Q: What does PBEsol give for neutral S on the Se site (S_Se) (site 1 of 2) in Pb₇S₄Se₃ (space group C2/m) (42 atoms/cell)?
A: The calculated HOMO-LUMO energy gap ΔEHL is 0.192 eV and the calculated largest gap near EF is 0.200 eV.